Crystal  Space group  Case  Functional  Result
GaAlSTeSe  P1  -1.5% biaxial strain in the (100) plane, other dimensions held  PBEsol  electron band mass 0.26 m_0
NiVZr$_2$Ge$_2$  P$\bar{4}$m2, #115  -  MACE-MPA-0 (machine-learned potential)  enthalpy of formation -0.66 eV/atom
GaPt$_2$Ca$_2$  Immm, #71  -  PBEsol  K$_0$ 89 GPa
ordered SnS$_{0.2}$Se$_{0.6}$Te$_{0.2}$  I4mm, #107  ε_[001] = -2%, uniaxial  PET-OMAD-S (machine-learned potential)  atomic volume 26.5 Å3/atom
Al$_2$SSe$_2$  I4$_1$md, #109  ε = -3.6% along [110], all other strain components zero  HSE06  electron band mass 0.40 m_0
Ni$_2$Co$_3$Pd$_2$  R3m, #160  -  r²SCAN+rVV10  density of states within about 0.2 eV of the Fermi energy 1.058 states/eV per atom; spin polarisation of the electronic states near the Fermi level -72.52 %; highest spin moment of any atom 2.086 μB
ordered InP$_{0.4}$As$_{0.6}$  I$\bar{4}$m2, #119  -  PBEsol  K$_0$ 59 GPa
C$_8$H$_{32}$N$_4$O$_{16}$P$_4$  I$\bar{4}$, #82  at 2 GPa  optB86b-vdW  electron band mass 1.16 m_0